- InAl7N8 (Cm), B on In's site, an ordered alloy: HSE06 highest thermodynamically stable charge state 1 e
- reaction Ir(C2H4)2(acac)* → Ir(C2H4)2* + acac* on Ir(111) precovered with 23.0 B per nm², 1.61 nm² cell, acac: acetylacetonate: rev-vdW-DF2 (remark: this method missed its lab check on clean surfaces' barriers; the layer has a lower arrangement that the search missed; the barrier may be too high, as the path starts above the reactants' lowest state; the search may have missed a lower arrangement of the layer; the saddle is mainly another motion than the bond's breaking; the clean surface's value is doubtful) change in transition-state energy from the clean surface, with both energies relative to the gas -0.03 eV
- WC (P-6m2), interstitial S, most stable site, S taken from S2 gas: r2SCAN+rVV10 on rescaled r2SCAN geometries (remark: not checked against measurements) solution energy without ZPE correction 5.18 eV, dissolution energy with r2SCAN zero-point correction 5.25 eV
- an O vacancy near the interface of amorphous Al2O3 on amorphous SiO2, 0.9 Å into the amorphous SiO2 from interface 1, total charge 0, reaction: Si-Si + H2O → Si-OH + H-Si: RPBE (remark: one path at one site in one model; an end point may not be fully relaxed; more than one step, with one saddle converged; the path dips below its end; the products have a lower arrangement; not checked against measurements) reverse activation energy 0.98 eV
- m-ZrO₂, Ti_Zr-Oᵢ complex, charge +1, spin 1/2, about C1 symmetry, nucleus: O with 1 O at 1.35 Å, 1 Ti at 2.11 Å and 2 Zr at 2.37 to 2.42 Å, 1.35 Å from the atom with the most spin: DD-PBE0 on HSE06 geometries ¹⁷O A_iso -23.5 MHz, A_dip(¹⁷O) (A∥ = A_iso + 2A_dip) -45.6 MHz, e²qQ/h for ¹⁷O -14.7 MHz, spin-up minus spin-down electron count in the atom's Voronoi cell 0.240 electrons
- zinc-blende InP (F-43m), P on In's site, charge +1, Td symmetry: PBEsol at r2SCAN's lattice (remark: the structure changed as it relaxed; the cell may be too small) interatomic distance d_P–P from the defect P, averaged over 4 adjacent P atoms (single-k-point calculation, 64-site supercell) 2.339 Å
- Si(111), with one H on each top Si atom, etch step (*Si)3Si(OH) + H2O(g) + NH3(g) → (*Si)2Si(OH)2 + *SiH + NH3(g) (H2O breaking the Si-Si back bond, with NH3 as the proton's relay), 1.15 nm² cell: HSE06-D3(BJ)//r2SCAN+rVV10 (remark: r2SCAN+rVV10 missed its lab check on barriers; a higher saddle may lie on the way; the saddle covers only part of the step) intrinsic activation barrier (referenced to the adsorbed reactants) 2.30 eV, E(TS) − E(separated reactants) 1.32 eV, reverse activation barrier with respect to the adsorbed final state 1.55 eV
- 4H-SiC, substitutional P on the Si site paired with substitutional vanadium on the Si site, 4H polytype, charge 0, spin 1, on the quasi-cubic site of Si and the quasi-cubic site of Si, about C1 symmetry, nucleus: Si with 4 C at 1.85 to 1.90 Å, 3.04 Å from the atom with the most spin: HSE06 (remark: the isotropic part lacks core polarization) ²⁹Si Fermi contact term -15.8 MHz, b(²⁹Si) (A∥ = a + 2b) -0.85 MHz
- amorphous In-Ga-Zn oxide (In:Ga:Zn = 2:1:1), O atom (of a hydroxyl; neighbours Ga at 1.91 Å (which has 5 O), Zn at 2.15 Å (4 O); H at 0.977 Å; 0.98 Å from the defect) at interstitial H (charge -1; as a hydroxyl; nearest metals Ga at 2.4 Å, In at 2.5 Å, Ga at 2.7 Å, Zn at 2.7 Å and In at 2.7 Å): LAK on r2SCAN geometries (remark: such values missed their lab check; a learned potential made the glass; metals trap two of the electrons, and in HSE06 such forms are almost never as stable as charge +1; includes a lasting rearrangement of the glass) C_Q(¹⁷O) -5.72 MHz, quadrupolar asymmetry 0.62
- clean wz-ZnO(101̄0) surface, C atom (in C2H6N; bonded to 3 H and N; one of 2 alike) of the adsorbed product of the step Sn(NMe2)4 → Sn(NMe2)3* + NMe2*, coverage 0.75 per nm²: PBEsol ΔSCF on r2SCAN+rVV10 geometries (remark: not checked against measurements; the product may have lower forms) C 1s BE shift vs. C bonded to 3 H and N in Sn(NMe2)4(g) -0.86 eV
- wurtzite BeO (P63mc), interstitial Pd: G0W0@r2SCAN + r2SCAN relaxation energies (remark: a lower state may be missing; less sure for a partly filled d or f shell; an unsure finite-size correction; the host's gap may be too narrow; not converged with the cell's size; not checked against measurements) (4+/3+) level relative to the valence band maximum 1.58 eV, (3+/2+) level relative to the valence band maximum 2.27 eV, (2+/+) level relative to the valence band maximum 3.32 eV, (2-/4-) level relative to the valence band maximum 10.09 eV
- α-GaN, Cd_Ga-Gaᵢ complex, charge +2, atom: N with 3 Ga at 1.88 to 1.96 Å and 1 Cd at 2.05 Å, 2.1 Å from the defect: HSE06 ΔSCF on r2SCAN geometries (remark: such values missed their lab check) N 1s BE shift vs. pristine crystal 0.13 eV